* reaction Ru(cymene)(chd)* → Ru(cyclo[C(CH(CH3)2)CHCHC(CH2)CHCH])(chd)* + H* on Ru(0001) precovered with 3.8 NH per nm², 1.59 nm² cell, chd: 1,3-cyclohexadiene, cymene: p-cymene: RPBE//rev-vdW-DF2 (remark: it binds differently on the clean surface) ΔΔE_TS (covered − clean, each vs. gas phase) 0.88 eV
* elementary step MoCl5* → MoCl4* + Cl* on B-covered Mo(110) with 23.2 preadsorbed B atoms per nm², simulation cell of 1.12 nm² in the surface plane: RPBE//rev-vdW-DF2 (remark: the clean surface's value is doubtful; the saddle is mainly another motion than the bond's breaking; it binds differently on the clean surface; further bonds break past the saddle) ΔΔE_TS (covered − clean, each vs. gas phase) 4.33 eV
* reaction Rh(cod)(Cp)* → Rh(Cp)* + cod* on Rh(111) precovered with 5.7 NH per nm², 1.57 nm² cell, cod: 1,5-cyclooctadiene: rev-vdW-DF2 (remark: this method missed its lab check on clean surfaces' barriers; DFT didn't follow the whole path; it binds differently on the clean surface; the clean surface's value is doubtful) ΔΔE_TS (covered − clean, each vs. gas phase) 1.15 eV